compound  space group  case  method  remark  net moment [μB/atom]
Mn-Fe-Co compound MnFeCo5  P2/m, no. 10  -  SOGGA  doubtful  1.11
Fe-Co compound Fe2Co  Fmmm, no. 69  (001) facet, 17.8 Å thick  DFT (r2SCAN)  -  2.41
rubidium chromium chloride RbCrCl3  C2/c, no. 15  (110) facet, 12.0 Å thick  DFT (r2SCAN)  not the ground state  0.80
Eu-Tl compound EuTl3  Pm-3m, no. 221  -  PBEsol+SOC  -  1.75
Ni-Rh-Ag-Cu compound NiRhAgCu3  I4/mmm, no. 139  -  DFT-PBEsol  -  0.12
Hf-Ti-Au compound HfTi3Au4  Fmm2, no. 42  -  DFT-PBEsol  -  0.34
strontium vanadium oxide SrV3O8  C2/m, no. 12  (110) facet, 4.7 Å thick  rev-vdW-DF2+SOC  -  0.08
tetragonal MoO2  -  -  vdW-DF2  -  0.65
MnO2  Fd-3m  (001) surface, 6.0 Å film  DFT (r2SCAN)  not the ground state  1.00
rubidium copper fluoride RbCuF3  -  slab cut parallel to the (100) plane, thickness ~12 Å, H replacing the outermost F atoms  hybrid DFT (HSE06)  -  0.20
titanium iron arsenide Ti4Fe2As3  Amm2, no. 38  -  hybrid DFT (HSE06)  -  0.56
Co-Pt compound Co2Pt  -  slab cut parallel to the (001) plane, slab thickness of about 11 Å  DFT (LDA)  -  1.29
Cr-Pt compound CrPt3  P63/mmc, no. 194  (0001) facet, 11.2 Å thick  DFT (r2SCAN)  -  0.79
FeIr2Rh  Pmm2  (110) surface, 4.3 Å film  DFT (r2SCAN)  not the ground state  0.83
CsCrTe2  R-3m  (11-20) surface, 8.3 Å film  hybrid DFT (HSE06)  -  0.75
copper nickel oxide CuNiO2  C2/m, no. 12  (100) facet, 4.8 Å thick  DFT (LDA)  -  0.00
Cr-Rh compound CrRh3  -  slab cut parallel to the (100) plane, thickness ~8 Å, Ga replacing the outermost Cr atoms  DFT-PBEsol  -  0.14
chromium hafnium vanadium nitride Cr2HfVN4  R3m, no. 160  (11-20) facet, 7.6 Å thick  DFT-PBEsol  doubtful  0.21
Mn-Co-Ni compound Mn4Co3Ni  P4/mmm, no. 123  (110) facet, 6.0 Å thick  r2SCAN+rVV10  -  2.61
Sm-Cu-Sn compound SmCu2Sn2  P4/nmm, no. 129  -  DFT-PBEsol  -  1.17
Co-Ni-Cu compound CoNi2Cu  I4/mmm, no. 139  (100) facet, 5.2 Å thick  DFT (LDA)  -  0.75
Na2MoF6  P-31m  -  TM  -  0.22
TiNbCo2Pt2Al2  C222, no. 21  -  mBEEF  -  0.28
MnAgIn2Se2S2  Fmm2  -  AM05  -  0.53
cesium rubidium chromium selenide Cs2RbCr3Se6  Cm, no. 8  -  r2SCAN+rVV10  -  0.75
barium manganese iron phosphide BaMnFeP2  I-4m2, no. 119  (100) facet, 7.6 Å thick  DFT-PBEsol  -  0.63
HfTi2VO8  Immm  (010) surface, 9.8 Å film  vdW-DF2  -  0.08
barium iron selenide BaFe2Se4  I4/m, no. 87  (100) facet, 11.5 Å thick  MVS  -  1.13
barium ruthenium platinum oxide BaRuPtO6  P312, no. 149  -  hybrid DFT (HSE06)  -  0.22
Sc-Fe compound ScFe5  P6/mmm, no. 191  -  LDA+U+SOC  -  1.29
Fe-Co-Ni compound FeCo4Ni8  C2/m, no. 12  (001) facet, 10.1 Å thick  DFT (r2SCAN)  -  1.27
strontium manganese silicide SrMn2Si2  Fmmm, no. 69  -  hybrid DFT (HSE06)  -  1.69